Calculations on rock-salt NY (space group Fm-3m, #225) with LDA (remark: doubtful: the gap is so narrow that the bands may be crossed or inverted) yield a calculated band gap of 0.06 eV. In experiments on NY (Fm-3m), the band gap is 1.5 eV.
Calculations on Ag5CuSn6 (space group R-3) with PET-OMAD-S (machine-learned potential) yield a formation energy of 0.01 eV per atom.